Simulation summary

W migration by the vacancy mechanism in RuAl in Pm-3m (on Al's site, paired with a vacancy of Al) was studied in PBEsol on r2SCAN geometries (remark: the same calculation in r2SCAN missed its lab check; the vacancy wasn't relaxed in its final electronic state), where its activation energy of diffusion at a fixed vacancy concentration equals 4.56 eV.